Formula, Space group, Functional, Shear modulus G [GPa], Tensile modulus [GPa], Poisson's ratio, Calculated density [g/cm3], Incompressibility K [GPa], Universal anisotropy index (5G_V/G_R + K_V/K_R − 6)
Ca2Pt2Ag, Immm, r²SCAN, 30.1, 80.8, 0.34, 8.90, 84.0, 0.62